When monoclinic GaAg₂Sr₂ (C2/c, no. 15) is calculated with DFT (PBEsol), the formation energy is -0.3 eV/atom. We ran hybrid DFT (HSE06) on Ta2SnTe6 (C2/m) (remark: doubtful: it includes the strain energy of another functional's geometry) and found that its formation energy is -0.3 eV/atom. When Sr4Cu3NiGe2Si2 (Fmm2) is calculated with MACE-MPA-0 (machine-learned potential), the formation energy is -0.4 eV/atom. When monoclinic InAl₃Mg₂Te₈ (Pm, no. 6) is calculated with DFT (PBEsol), the formation energy is -0.5 eV/atom. When triclinic PtTeCl₂ (P1̄, no. 2) is calculated with rev-vdW-DF2, the formation energy is -0.6 eV/atom. When tetragonal SnZnAu₂Sr (I4̄m2, no. 119) is calculated with hybrid DFT (HSE06) (remark: doubtful: it includes the strain energy of another functional's geometry), the formation energy is -0.5 eV/atom. We ran DFT (r2SCAN) on monoclinic NiCoTiZrGe₂ (Pm, no. 6) and found that its formation energy is -0.7 eV/atom. We ran r2SCAN-L on Y2Ni2Ga (Immm) (remark: doubtful: it includes the strain energy of another functional's geometry) and found that its formation energy is -0.6 eV/atom.